First-principles data

rev-vdW-DF2 run on CH3CHCHC on Ir(100) finished: shortest bond from adsorbate C to surface Ir = 1.97 Å, longest C-C bond length within the adsorbate = 1.50 Å, C-H bond length within the adsorbate = 1.10 Å